{"formula": "N on O's site in amorphous Ga-Zn oxide (Ga:Zn = 5:1)", "case": "at an O site originally bonded to Ga at 1.83 Å, Ga at 1.84 Å, Ga at 1.92 Å, Fermi level at the conduction band minimum, against ½N2 and ½O2", "xc": "hybrid DFT (HSE06)", "remark": "a learned potential made the glass; not checked against measurements, and a related check on crystals missed; a single hole may be bound too weakly; one site in one model", "formation energy (charge 0) [eV]": 4.79}
{"formula": "aqueous conversion of [Ti(C5H8NO2)(OH)3(H2O)] (distorted octahedral, singlet, ligand bound by 1 amine N and 1 carboxyl O) to [Ti(C5H9NO2)(OH)4] (trigonal bipyramidal, singlet, ligand bound by 1 carboxyl O, protonated at amine N)", "case": "balanced by liquid water; ligand, in any protonation state: L-prolinate", "xc": "ωB97M-V/SMD//B3LYP-D4 with no outer waters", "remark": "not checked against measurements", "standard Gibbs energy change at 25 °C [kJ/mol]": 19.6}
{"formula": "surface reaction BHOCH(CH₂N(CH₃)₂)(CH₃)(ads) → BOCH(CH₂N(CH₃)₂)(CH₃)(ads) + H(ads) on Ni(111)", "xc": "harmonic transition-state theory on rev-vdW-DF2", "remark": "this method missed its lab check on barriers", "log10 of the forward rate constant in s⁻¹ (200 °C)": 12.7, "log10 of the forward rate constant in s⁻¹ (300 °C)": 12.9, "log10 of the forward rate constant in s⁻¹ (400 °C)": 13.1, "log10 of the backward rate constant in s⁻¹ (300 °C, per site at unit coverages)": 9.3}
{"formula": "diamond cubic Si", "sg": "Fd3̄m, cubic", "case": "indium-vacancy pair (In_Si–V_Si), charge -1, spin 1, about D3d symmetry, nucleus: Si with 4 Si at 2.36 to 2.38 Å, 3.94 Å from the atom with the most spin, mean of 6 alike", "xc": "hybrid DFT (HSE06)", "net spin on the atom (in its Voronoi cell) [electrons]": 0.013, "net s spin on the atom (in its PAW sphere) [electrons]": 0.001, "net p spin on the atom (in its PAW sphere) [electrons]": 0.005}
{"formula": "an adlayer of NO on Al-terminated θ-CuAl2(001)", "case": "1.46 nm² cell", "xc": "rev-vdW-DF2", "remark": "at best metastable in rev-vdW-DF2", "work function (0.7 per nm²) [eV]": 4.41, "mean Bader charge per adsorbate (0.7 per nm²) [e]": -2.28}
{"formula": "amorphous indium gallium oxide with an atomic In:Ga ratio of 2:1", "case": "In atom (bonded to 7 O at 2.07 to 2.46 Å), defect-free quenched configuration #2", "xc": "HSE06 on r2SCAN geometries", "remark": "such values missed their lab check, which had only other elements; a learned potential made the glass", "quadrupole coupling C_Q of ¹¹⁵In [MHz]": -303}
{"formula": "the gas-phase reaction Ru2Cl4(CO)6 → Ru2Cl4(CO)5 + CO", "xc": "a collision-limit estimate on r2SCAN-D4//PBE0-D3(BJ) with Lindemann falloff", "remark": "not checked against measurements", "log10 of an upper bound on the rate constant in s⁻¹ (300 °C, in 100 Pa of N2)": 6.8}
{"formula": "In-Ga-Zn oxide (amorphous, 4:2:3 metal atomic ratio)", "case": "O atom (bonded to 1 Ga and 2 Zn; 2.71 Å from the defect) at an O vacancy holding one H (charge -1; as H on metal; the missing O was bonded to 2 In and 1 Zn; nearest metals In at 1.7 Å, In at 2.1 Å, Zn at 2.1 Å, In at 3.4 Å and In at 3.5 Å)", "xc": "DFT (r2SCAN)", "remark": "such values missed their lab check; a learned potential made the glass; metals trap two of the electrons, and in HSE06 such forms are almost never as stable as charge +1", "quadrupole coupling C_Q of ¹⁷O [MHz]": 4.44, "field-gradient asymmetry η": 0.39}
{"formula": "polar Pca2₁ phase of ZrO₂ with 3.12 cat.% Zn and compensating vacancies on 1.56% of O sites", "case": "Zr₃₁ZnO₆₃ SQS (one configuration), (001) film, in-plane strain -2% biaxial, single domain, long axis labelled 1, polarization axis labelled 3 with its sense taken from the fluorite parent", "xc": "DFT (r2SCAN)", "remark": "not checked against measurements; functionals disagree widely", "piezoelectric constant e33 [C/m²]": -0.68}
{"formula": "low-density amorphous structure of InGaZnO₄ at 4.75 grams per cubic centimetre", "case": "Zn atom (bonded to 3 O at 1.87 to 1.89 Å), defect-free quenched configuration #8", "xc": "LAK on r2SCAN geometries", "remark": "such values missed their lab check; a learned potential made the glass", "quadrupole coupling C_Q of ⁶⁷Zn [MHz]": 55.0}
{"formula": "reaction Al(CH3)3* → Al(CH3)2* + CH3* on Al/Ni-terminated NiAl(110) precovered with 0.6 iPr-amd per nm²", "case": "1.64 nm² cell, iPr-amd: N,N'-diisopropylacetamidinate", "xc": "optB88-vdW//rev-vdW-DF2", "remark": "the same calculation in rev-vdW-DF2 missed its lab check on clean surfaces' barriers", "activation barrier from the adsorbed reactant [eV]": 0.22, "energy of the transition state relative to the gas-phase reactant [eV]": -0.81}
{"formula": "atomic H on H-precovered Rh(111) (13.9 H/nm²)", "case": "in-plane cell area 1.01 nm²", "xc": "rev-vdW-DF2", "net Bader charge on the adsorbate [e]": -0.14, "work function change on adsorption [eV]": -0.01, "highest harmonic wavenumber of the adsorbate [cm-1]": 1157}